DFT results

formula & space group & functional & calculated bandgap energy [eV] \\
\hline
ZrPdGeSi & Pmn2₁ & HSE12s & 0.00 \\